DFT results

According to SCAN, InCuO (#67) has a density of states within about 0.4 eV of the Fermi energy of 0.158 states/eV per atom.
At the r2SCAN+rVV10 level, RbOs$_{2}$C$_{6}$ (#227) shows a density of states within about 0.4 eV of the Fermi energy of 0.379 states/eV per atom.
According to GGA-PBEsol, CrTiCN (#8) has a density of states within about 0.4 eV of the Fermi energy of 0.400 states/eV per atom and a maximum atom-resolved spin moment of 1.721 Bohr magnetons.
At the GGA-PBE level, WSiC$_{2}$ (#6) shows a density of states within about 0.4 eV of the Fermi energy of 0.319 states/eV per atom.